[r2SCAN+rVV10] rhombohedral Al₄CuPd₂ in R-3m: magnetization M = 0.00 μB/atom
[r2SCAN] triclinic Ba₈Sr₇RuO₃₂ in P1 (remark: the magnetic order is undecided): magnetization M = 0.04 μB/atom
[r2SCAN] rhombohedral Ir₃Rb₂O₈ in R-3m (remark: the magnetic order is undecided): magnetization M = 0.00 μB/atom
[PBEsol] monoclinic GaCoCe in C2/m: magnetization M = 0.00 μB/atom
[r2SCAN] tetragonal Ir₂NbTi₃ in P4mm: magnetization M = 0.00 μB/atom
[r2SCAN] monoclinic Ni₇CoSi₈ in Pm: magnetization M = 0.00 μB/atom
[r2SCAN] cubic SnFeRe₂ in F-43m: magnetization M = 0.72 μB/atom
[r2SCAN] hexagonal Zr₄SiC₃ in P6₃/mmc: magnetization M = 0.00 μB/atom
[r2SCAN+rVV10] CdBeS2 in Pna21: magnetization M = 0.00 μB/atom
[r2SCAN] hexagonal W₄Hf₉Se in P6₃/mmc: magnetization M = 0.00 μB/atom
[HSE06+D3] wurtzite indium(III) arsenide: magnetization M = 0.00 μB/atom
[r2SCAN] ε-SnAg₃ in Pmmn: magnetization M = 0.00 μB/atom